First-principles data

near-interface O vacancy with 2 Y replacing 2 adjacent Hf, for monoclinic HfO$_{2}$(001) on amorphous SiO$_{2}$, located in the monoclinic-phase HfO$_{2}$, 0.2 Å off interface #1 / HISS (remark: one site in one model; shallow levels aren't counted; the defect moves or rebonds away from this site) / stable charge with the Fermi level at the VBM of monoclinic HfO2: 2 e / stable charge with the Fermi level at the CBM of monoclinic HfO2: -2 e